Simulation summary

r²SCAN predicts that hexagonal GaN in #186 (wurtzite structure, in biaxial tension in (10-10), equal strains in the plane, free along its normal) (remark: past the first instability in r2SCAN) has a length of the most stretched Ga–N bond at 14% biaxial strain of 2.257 Å, a length of the most stretched Ga–N bond at 16% biaxial strain of 2.350 Å, a length of the most stretched Ga–N bond at 18% biaxial strain of 2.460 Å and a length of the most stretched Ga–N bond at 20% biaxial strain of 2.625 Å.